formula	case	method	remark	d(Si–H) in the adsorbate [Å]
SiH4 adsorbed on Si-terminated tetragonal MoSi2(112) precovered with 5.6 I per nm²	1.24 nm² cell	rev-vdW-DF2	the surface itself rearranges; the search may have missed a lower arrangement of the layer	1.49
SiH2CH3 adsorbed on Ni/Si-terminated NiSi(010) (axes b < a < c)	-	rev-vdW-DF2	a bond is so stretched that an adsorbate may be little more than its pieces; some starts fell apart, so it may be short-lived	1.71